First-principles data

The (11-1) surface of Zn2Si2As3P (C2) was studied in r2SCAN+rVV10 (remark: about 0.3 eV less on a face of like energy), where its electron affinity at the semilocal level equals 3.94 eV and its depth of the valence band maximum below the vacuum level in semilocal DFT equals 5.30 eV.